F4In3K (space group Pm, no. 6) by GGA-PBEsol → V/N 19.4 Å3/atom